According to PBEsol on r²SCAN geometries, Nb_Ta substitutional defect in amorphous Ni50Ta50 (averaged over the different sites) (remark: the same calculation in r2SCAN missed its lab check; a learned potential made the glass; only 1 site gave a value; sites were chosen for an easy hop of the host's atom) has an activation energy of the vacancy hop relative to Ta's own (barrier difference less binding) of -0.07 eV.